First-principles data

crystal; space group; case; theory; remark; result; measured
SbTe; No. 164; -; DFT-PBEsol; -; average volume per atom 31 A^3/atom; -
Co2NiSi6; Immm; -; vdW-DF-cx; -; calculated VBM–CBM gap 0.0 eV; -
Li2BiNbO6; R3; -; DFT-r2SCAN; -; calculated VBM–CBM gap 1.8 eV; -
(110)-oriented FeW3 surface; No. 225; 4.4 Å slab; MACE-MPA-0 (machine-learned potential); -; surface energy σ 2.7 J/m2; -
FePd; R-3m; -; DFT-PBEsol; -; "lattice constant a 2.678 Å; unit-cell parameter c 12.87 Å; mass per unit volume 10.11 g cm⁻³; average nearest-neighbour interatomic distance 2.644 Å; minimum nearest-neighbour distance 2.644 Å"; -
CoNi2Si6; Immm; (100) surface, 5.7 Å film; DFT-PBEsol; -; density of states N(E) averaged over approximately EF ± 0.2 eV 0.569 states/eV per atom; -
TiGeSb; -; (100)-cut slab, t ≈ 7 Å, outermost Sb atoms replaced with Sn; WC; -; calculated VBM–CBM gap 0.0 eV; -
ordered AlP0.75As0.25; No. 160; Va_P^{0} center (site 1 of 3), 32-site supercell; DFT-PBE; doubtful: the moment doesn't fit the electron count, so bands are partly filled on this k-mesh; calculated HOMO-LUMO gap 0.000 eV; -
(100)-oriented ordered TiSi0.5Ge0.5 surface; No. 12; 4.4 Å slab; DFT-r2SCAN; -; work function 3.6 eV; -
(11-20)-oriented TlBiSeTe surface; No. 160; 4.4 Å slab; DFT-PBE; -; electron affinity (EA) 3.4 eV; -
Si2CGe; No. 156; N_C center, 11.1% N doping; rSCAN; -; density of states N(E) averaged over approximately EF ± 0.4 eV 0.184 states/eV per atom; -
(111)-oriented alpha-Sn surface; -; hydrogen-terminated film, 15.1 Å thick; r2SCAN+rVV10; -; calculated VBM–CBM gap 0.2 eV; bulk Sn (α (gray tin), Fd-3m): band gap 0.0 eV (zero-gap)
ordered In0.2Ga0.8As; No. 82; -; DFT-PBEsol; -; "VRH shear modulus G 38.09 GPa; E_VRH 96.22 GPa; elastic stiffness coefficient c11 110.7 GPa; elastic stiffness coefficient c12 41.91 GPa; elastic stiffness coefficient c13 50.18 GPa"; -
α-quartz SiO2; P3221; (0001) surface, 7.3 Å film; DFT-PBE; -; VBM depth below vacuum 8.5 eV; SiO2 (amorphous): ionisation energy 9.4 eV
ordered Ga0.75Al0.25As0.5Sb0.5; No. 156; -; SevenNet-0+D3(BJ) (machine-learned potential); -; "VRH shear modulus G 19.03 GPa; E_VRH 51.18 GPa; elastic stiffness coefficient c11 79.26 GPa; elastic stiffness coefficient c12 42.83 GPa; elastic stiffness coefficient c13 36.81 GPa; elastic stiffness coefficient c33 105.4 GPa"; -
GaSc2N3; No. 156; Va_Ga^{0} center (site 1 of 2), supercell size: 36 atoms, reference: pure elements; MACE-MPA-0 (machine-learned potential); -; E_form 3.9 eV; -
3R-NbSe2; No. 160; nanosheet, layer count 4; DFT (LDA); -; density of states N(E) averaged over approximately EF ± 0.2 eV 0.868 states/eV per atom; -
Pt2CuAl; No. 123; Sn_Al center, 12.5% Sn doping; DFT-PBE; -; density of states N(E) averaged over approximately EF ± 0.4 eV 0.218 states/eV per atom; -
(100)-oriented CuSn4AuBi4 surface; No. 5; 13.2 Å slab; DFT-PBE; -; surface energy σ 0.3 J/m2; -
berndtite (SnS2); No. 164; nanosheet, 1-layer-thick film; HSE06@PBE; -; electron affinity (EA) 4.9 eV; SnS2 (P-3m1): electron affinity 4.16 eV (single crystal, 300 K, slight surface contamination, possible band bending, XPS and IPES)
ordered Sn0.25Si0.75; No. 115; Li_i^{0} center, in the silicon-rich limit, using a cell of 32 atoms; optB88-vdW; doubtful: it includes the strain energy of another functional's geometry; E_form 0.2 eV; -
WCu; Cmme; -; DFT-PBE; -; N(EF) 0.515 states/eV per atom; -
GeBi2Te4; No. 166; nanosheet, layer count 2; DFT (LDA); -; me* 0.10 m_e; -
ordered W0.5Mo0.5O3; No. 26; nanosheet, layer count 2; HSE06@PBE; doubtful; electron affinity (EA) 7.7 eV; -